Simulation summary

We ran RPBE//rev-vdW-DF2 on the surface reaction N₂O_ads → NO_ads + N_ads on Mo(110) with 4.5 × 10¹⁴ cm⁻² of preadsorbed N(CH₃)₂ (1.12 nm² of surface per periodic cell) (remark: an adsorbed state may be short-lived; it may split as it lands; the layer rearranges into a higher form than its reference, and a lower one may exist; no saddle, as the path falls straight to the products) and found that its Ea along the proposed path (from the adsorbed reactant) is 0.04 eV.
We ran rev-vdW-DF2 on the reaction SiHOC(CH3)(CHC(CH3)(O))* → SiOC(CH3)(CHC(CH3)(O))* + H* on Ir(100) (remark: this method missed its lab check; the barrier may be far too high, as the top wasn't joined to the reactant; no saddle, as the path falls straight to the products) and found that its Ea along the proposed path (from the adsorbed reactant) is 0.53 eV.
We ran r2SCAN+rVV10//rev-vdW-DF2 on the reaction SiH3N(CH3)2* → SiH2N(CH3)2* + H* on Si-terminated NbSi2(10-12) precovered with 3.9 N(CH3)2 per nm² (1.53 nm² cell) (remark: the same calculation in rev-vdW-DF2 missed its lab check on clean surfaces' barriers; an adsorbed state may be short-lived; the layer rearranges into a higher form than its reference, and a lower one may exist; getting through the layer probably has a higher barrier; no saddle, as the path falls straight to the products; the top lies below the separated reactants or products) and found that its Ea along the proposed path (from the adsorbed reactant) is -0.15 eV.